First-principles data

[r2SCAN+rVV10] a-Zn32.7Sn11.5O55.8 (remark: a learned potential made the glass): mean Born charge (O) = -2.07 e, mean Born charge (Sn) = 3.92 e, mean Born charge (Zn) = 2.16 e
[r2SCAN+rVV10] a-Hf–La–Al–O (18.8 at.% Hf, 13.4 at.% La, 4 at.% Al and 63.8 at.% O) (remark: a learned potential made the glass): mean Born charge (Al) = 2.84 e, mean Born charge (Hf) = 4.78 e, mean Born charge (La) = 4.19 e, mean Born charge (O) = -2.48 e
[r2SCAN+rVV10] a-Hf–Si–O–N (25.6 at.% Hf, 9 at.% Si, 58.3 at.% O and 7.2 at.% N) (remark: a learned potential made the glass): mean Born charge (Hf) = 4.83 e, mean Born charge (N) = -2.73 e, mean Born charge (O) = -2.30 e, mean Born charge (Si) = 3.44 e
[r2SCAN+rVV10] a-Sn–Zn–Hf–O (21.8 at.% Sn, 7.1 at.% Zn, 6.8 at.% Hf and 64.3 at.% O) (remark: a learned potential made the glass): mean Born charge (Hf) = 4.89 e, mean Born charge (O) = -2.16 e, mean Born charge (Sn) = 4.10 e, mean Born charge (Zn) = 2.27 e
[r2SCAN+rVV10] a-Zn–Ga–Sn–O (16.3 at.% Zn, 12.2 at.% Ga, 12.2 at.% Sn and 59.2 at.% O) (remark: a learned potential made the glass): mean Born charge (Ga) = 2.96 e, mean Born charge (O) = -2.02 e, mean Born charge (Sn) = 3.95 e, mean Born charge (Zn) = 2.17 e
[r2SCAN+rVV10] amorphous Zr78Ta22 oxide (remark: a learned potential made the glass): mean Born charge (O) = -2.57 e, mean Born charge (Ta) = 6.00 e, mean Born charge (Zr) = 5.26 e
[r2SCAN+rVV10] a-Si–P–Zr–O (23.1 at.% Si, 4.9 at.% P, 4.6 at.% Zr and 67.5 at.% O) (remark: a learned potential made the glass): mean Born charge (O) = -1.72 e, mean Born charge (P) = 3.61 e, mean Born charge (Si) = 3.36 e, mean Born charge (Zr) = 4.48 e
[r2SCAN+rVV10] amorphous Hf53Al47 oxide (remark: a learned potential made the glass): mean Born charge (Al) = 2.96 e, mean Born charge (Hf) = 4.82 e, mean Born charge (O) = -2.22 e
[r2SCAN+rVV10] amorphous Sb30Ge9Se61 (remark: a learned potential made the glass): mean Born charge (Ge) = 2.55 e, mean Born charge (Sb) = 3.16 e, mean Born charge (Se) = -1.93 e
[r2SCAN+rVV10] a-B–Si–Zr–O (16.6 at.% B, 11.2 at.% Si, 8.3 at.% Zr and 63.9 at.% O) (remark: a learned potential made the glass): mean Born charge (B) = 2.38 e, mean Born charge (O) = -1.82 e, mean Born charge (Si) = 3.43 e, mean Born charge (Zr) = 4.60 e
[r2SCAN+rVV10] a-In20.5Sn11Zn7.9O60.6 (remark: a learned potential made the glass): mean Born charge (In) = 3.28 e, mean Born charge (O) = -2.11 e, mean Born charge (Sn) = 3.99 e, mean Born charge (Zn) = 2.16 e
[r2SCAN+rVV10] a-Zr–Sc–Al–Nb–O (22.8 at.% Zr, 7.6 at.% Sc, 2.1 at.% Al, 2.1 at.% Nb and 65.4 at.% O) (remark: a learned potential made the glass): mean Born charge (Al) = 3.12 e, mean Born charge (Nb) = 5.88 e, mean Born charge (O) = -2.53 e, mean Born charge (Sc) = 3.90 e, mean Born charge (Zr) = 5.17 e
[r2SCAN+rVV10] a-Ga14.7Sn12In10.9O62.4 (remark: a learned potential made the glass): mean Born charge (Ga) = 3.03 e, mean Born charge (In) = 3.31 e, mean Born charge (O) = -2.06 e, mean Born charge (Sn) = 4.00 e
[r2SCAN+rVV10] a-In–Ge–Zn–Al–O (20.8 at.% In, 8.6 at.% Ge, 5.1 at.% Zn, 4.7 at.% Al and 60.7 at.% O) (remark: a learned potential made the glass): mean Born charge (Al) = 2.85 e, mean Born charge (Ge) = 3.42 e, mean Born charge (In) = 3.22 e, mean Born charge (O) = -2.00 e, mean Born charge (Zn) = 2.13 e
[r2SCAN+rVV10] a-Ta–Nb–Y–O (17.6 at.% Ta, 8.8 at.% Nb, 2.9 at.% Y and 70.6 at.% O) (remark: a learned potential made the glass): mean Born charge (Nb) = 5.95 e, mean Born charge (O) = -2.45 e, mean Born charge (Ta) = 6.19 e, mean Born charge (Y) = 4.26 e
[r2SCAN+rVV10] a-Hf–W–La–O (15.8 at.% Hf, 8.6 at.% W, 7.3 at.% La and 68.3 at.% O) (remark: a learned potential made the glass): mean Born charge (Hf) = 5.00 e, mean Born charge (La) = 4.43 e, mean Born charge (O) = -2.33 e, mean Born charge (W) = 5.62 e